Simulation summary

| crystal | system | functional | remark | C_Q(²H) [MHz] | EFG asymmetry parameter η |
|---|---|---|---|---|---|
| InGaZnO₄ in the amorphous state | H atom (of a hydroxyl; nearest O at 0.994 and 1.67 Å; its O has Zn at 1.94 Å (which has 4 O), Ga at 1.94 Å (5 O)) at interstitial H (charge -1; as a hydroxyl; nearest metals Zn at 2.4 Å, Ga at 2.5 Å, Ga at 2.7 Å, Zn at 2.9 Å and Zn at 2.9 Å) | LAK on r2SCAN geometries | such values missed their lab check, which had only other elements; a learned potential made the glass; it may ionize in a larger cell; metals trap two of the electrons, and in HSE06 such forms are almost never as stable as charge +1 | 0.205 | 0.11 |